CdCrSi (C2) by PBEsol -> mean first-shell distance at the Cd site 3.039 Å
SnSi$_5$C$_6$ (P3m1), +1% uniaxial strain along [0001] by HSE06@PBE -> calculated band gap E$_g$ 1.75 eV